{"compound": "Rh2MgSc3", "space_group": "P4/mmm, tetragonal", "method": "DFT (r2SCAN)", "average Bader volume of Sc [Å3]": 12.1, "average Bader volume of Mg [Å3]": 21.7, "average Bader volume of Rh [Å3]": 27.3}